[r2SCAN+rVV10] O3 adsorbed on bare TiC(100), coverage 0.82 per nm², intact (remark: at best metastable, as a reacted form is lower in r2SCAN+rVV10): shortest bond length between an O atom of the adsorbate and an Ti atom of the surface = 1.95 angstrom, largest change in d(O–O) from the free to the adsorbed molecule = 0.116 angstrom